DFT results

Task: estimate the HSE06 hybrid DFT result for a (310)-oriented surface of tetragonal Y2VO4(PO4) (I-4m2) (top layer O, then O, YVO (out of YVO2) and O, from the bulk band edges).
Answer: E_vac − E_CBM 4.12 eV